Computed values

CoCl2 surface with (10-14) orientation, reaction Co* + 2 Cl* + TMEDA(g) → Co vacancy + CoCl2(TMEDA)(g) (TMEDA = tetramethylethylenediamine) at a top Co atom (originally bonded to 5 Cl), surface area of 1.49 nm² per cell
functional: r2SCAN+rVV10
remark: not checked against measurements
overall reaction energy, normalized per atom removed: 0.47 eV

CuCl2 surface with (001) orientation, reaction Cu* + 2 Cl* + 2 H2(g) → Cu vacancy + CuH2(g) + 2 HCl(g) at a top Cu atom (originally bonded to 4 Cl), surface area of 1.67 nm² per cell
functional: r2SCAN+rVV10
remark: this method missed its lab check on which materials etch; a lower magnetic state may exist
overall reaction energy, normalized per atom removed: 6.10 eV

crystalline HfF4 in C2/c, etch reaction HfF4(s) + 2 NH3(g) → HfF4(NH3)2(g)
functional: RPBE//r2SCAN+rVV10
remark: only r2SCAN+rVV10 has a lab check's verdict
overall reaction energy, normalized per atom removed: -0.76 eV

β-Ga2O3(010) slab with a fluorinated surface holding 11.6 F per nm², reaction Ga* + 3 F* + 2 NH3(g) → Ga vacancy + GaF3(NH3)2(g) at a top Ga atom (originally bonded to 3 F and 2 O), surface area of 1.37 nm² per cell
functional: HSE06-D3(BJ)//r2SCAN+rVV10
remark: not checked against measurements; the surface is metastable, as it has a lower form
overall reaction energy, normalized per atom removed: 1.78 eV

bulk YF3 in Pnma, etch reaction YF3(s) + 2 Hhfac(g) → YF(hfac)2(g) + 2 HF(g)
functional: rev-vdW-DF2//r2SCAN+rVV10
remark: only r2SCAN+rVV10 has a lab check's verdict
overall reaction energy, normalized per atom removed: 2.91 eV

crystalline LaF3 in P-3c1, etch reaction LaF3(s) + Hacac(g) → LaF2(acac)(g) + HF(g)
functional: rev-vdW-DF2//r2SCAN+rVV10
remark: only r2SCAN+rVV10 has a lab check's verdict
overall reaction energy, normalized per atom removed: 3.58 eV

bulk NiCl2 in R-3m, etch reaction NiCl2(s) + CF3COOH(g) → NiCl(CF3COO)(g) + HCl(g)
functional: RPBE//r2SCAN+rVV10
remark: only r2SCAN+rVV10 has a lab check's verdict
overall reaction energy, normalized per atom removed: 1.39 eV

(100) crystal plane of beta-phase ZrF4, as a surface, reaction Zr* + 4 F* + NH3(g) → Zr vacancy + ZrF4(NH3)(g) at a top Zr atom (originally bonded to 6 F), surface area of 1.54 nm² per cell
functional: r2SCAN+rVV10
remark: not checked against measurements
overall reaction energy, normalized per atom removed: 2.39 eV